| Formula | Space group | Case | experiment | Theory | Remark | Result |
|---|---|---|---|---|---|---|
| GdFe$_5$ | P6/mmm, hexagonal | neutral Fe monovacancy (6-fold site), Fe-rich limit, 36-atom supercell | - | DFT (r2SCAN) | doubtful: it includes the strain energy of another functional's geometry | formation energy 1.15 eV |
| RhPt | - | film, in (10-11) orientation,, roughly 9 Å in thickness, a {533} face of the cubic parent, outermost platinum substituted with silver | - | mBEEF | - | density of states within about 0.2 eV of the Fermi level 1.403 states/eV per atom |
| wolframite-type ScTaO$_4$ | P2/c, monoclinic | Ag substituting for Sc, 1 in every 4 substituted | - | B3PW91 | - | calculated widest gap near the Fermi level 2.961 eV; calculated gap between filled and empty levels 1.873 eV; net spin moment of the cell 2 μB; largest spin moment on one atom 0.805 μB |
| Ca$_5$Ag$_3$ | Fmmm, orthorhombic | - | - | DFT (r2SCAN) | - | lattice constant a 11.26 Å; lattice constant b 11.26 Å; lattice constant c 14.98 Å |
| (001)-oriented LiCrGe$_2$O$_6$ surface | C2/c, monoclinic | 10.2 Å thick film | - | DFT (PBEsol) | - | largest spin moment on one atom 2.436 μB |
| (101)-oriented η-Mn$_3$N$_2$ surface | - | 5.4 Å thick film | - | hybrid DFT (HSE06) | not the ground state; doubtful: the result may owe much to the strain of another method's geometry | largest spin moment on one atom 3.853 μB |
| (001)-oriented BaAsF surface | Cmcm, orthorhombic | 4.3 Å thick film | - | r2SCAN+SOC | - | density of states within about 0.2 eV of the Fermi level 0.998 states/eV per atom |
| Hf3TiPd2 | P4mm | - | - | SOGGA | - | density of states within about 0.4 eV of the Fermi level 0.713 states/eV per atom |
| Pd4Ni2Ge2Si | Amm2 | Au substituting for Pd (site 1 of 3), 1 in 16 | - | optB88-vdW | doubtful: it includes the strain energy of another functional's geometry | substitution energy 0.91 eV |
| Zn2STe | P3m1 | Al substituting for Zn (site 1 of 8), 1 in 24 | undoped ZnS0.5Te0.5 (alloy): band gap 2.36 eV | hybrid DFT (HSE06) | - | calculated widest gap near the Fermi level 0.972 eV; calculated gap between filled and empty levels 0.000 eV |
| Ti$_2$Al | I4/mmm, tetragonal | - | - | DFT (r2SCAN) | - | density of states within about 0.4 eV of the Fermi level 0.762 states/eV per atom |
| FePd$_5$ | - | film, in (010) orientation,, roughly 11 Å in thickness, outermost Pd sites occupied by Pt | - | HSE03 | - | work function 5.37 eV |
| Sr$_3$Pd$_7$In$_2$ | R-3m, rhombohedral | Ba substituting for Sr (20-fold site), 1 in every 12 substituted | - | r2SCAN+SOC | doubtful: it includes the strain energy of another functional's geometry | substitution energy 0.18 eV |
| ZrTiMoPd | F-43m, cubic | - | - | rev-vdW-DF2 | - | density of states within about 0.4 eV of the Fermi level 0.630 states/eV per atom |
| Ti$_2$NbSb | - | film, in (110) orientation,, around 10 Å in thickness, indices relative to the ordered structure's axes, outermost Sb exchanged for Bi | - | HSEsol | - | calculated band gap 0.00 eV |
| Ni$_5$S$_5$O$_3$ | Cm, monoclinic | - | - | PBEsol+DMFT | - | largest lasting moment of a d shell in the paramagnet 0.352 μB; largest instantaneous moment of a d shell 1.273 μB; mass enhancement of the quasiparticles 1.489 |
| In3Ga3N5As | Cm | O substituting for N (site 4 of 5), 1 in 15 | - | DFT-LDA | doubtful: it includes the strain energy of another functional's geometry | substitution energy -2.17 eV |
| Mg3Cd3Zn2Se8 | P-4 | Sb substituting for Cd (site 2 of 2), 1 in 6 | - | DFT (PBEsol) | doubtful | net spin moment of the cell 0.333 μB; largest spin moment on one atom 0.100 μB |
| Sr$_5$Zn$_6$ | Cmmm, orthorhombic | neutral Zn monovacancy (site 2 of 3), Sr-rich limit, 33-atom supercell | - | DFT (r2SCAN) | - | formation energy 0.35 eV |
| (11-20)-oriented LaNiCuGa surface | R3m, rhombohedral | 10.5 Å thick film | - | DFT-LDA | - | density of states within about 0.2 eV of the Fermi level 0.838 states/eV per atom |
| In$_2$Ga$_3$As$_2$Sb$_3$ | Imm2, orthorhombic | - | - | hybrid DFT (HSE06) | - | calculated band gap 0.31 eV |
| Pt$_6$Cu$_5$ | P1, triclinic | Co substituting for Cu (site 4 of 5), 1 in every 15 substituted | - | hybrid DFT (HSE06) | - | density of states within about 0.4 eV of the Fermi level 0.429 states/eV per atom; spin polarisation near the Fermi level -2.78 %; net spin moment of the cell 3.489 μB; largest spin moment on one atom 2.539 μB |
| Nb3WCN3 | P3m1 | (11-20) surface, 4.4 Å film | - | DFT (r2SCAN) | - | work function 3.99 eV |
| Al4CO4 | Cmc21 | Br substituting for C, 1 in 6 | - | rev-vdW-DF2 | - | net spin moment of the cell 1 μB; largest spin moment on one atom 0.139 μB |
| NiAs-type BaO | P6$_3$/mmc, hexagonal | As substituting for O, 1 in every 24 substituted | - | DFT (PBEsol) | - | calculated gap between filled and empty levels 0.312 eV |
| Sc$_{10}$SbAs$_7$Se$_2$ | Pm, monoclinic | - | - | DFT-LDA | - | density of states within about 0.4 eV of the Fermi level 0.289 states/eV per atom |
| Sc$_8$Ni$_6$InSn | P2/m, monoclinic | - | - | hybrid DFT (HSE06) | - | volume 17.4 Å³ per atom |
| Ru$_3$GaAl$_2$ | Cmmm, orthorhombic | neutral antisite Ga on the Al sublattice, 24-atom host supercell | - | hybrid DFT (HSE06) | - | density of states within about 0.4 eV of the Fermi level 0.611 states/eV per atom |
| InSbTe3 | Pnma | sheet, 2 layers | - | BEEF-vdW | - | electron affinity 4.59 eV |
| Sc$_3$InO$_2$ | Pmmn, orthorhombic | Cd substituting for In, 1 in every 4 substituted | - | BLYP | - | density of states within about 0.4 eV of the Fermi level 0.371 states/eV per atom |
| Hf$_2$VN$_3$ | P-3m1, trigonal | - | - | SevenNet-l3i5 (machine-learned potential) | without LO-TO splitting | highest zone-center phonon 530 cm⁻¹ |
| Zr4ZnO2 | P21/m | neutral Zn vacancy, 28-atom cell | - | DFT (r2SCAN) | - | density of states within about 0.4 eV of the Fermi level 0.483 states/eV per atom |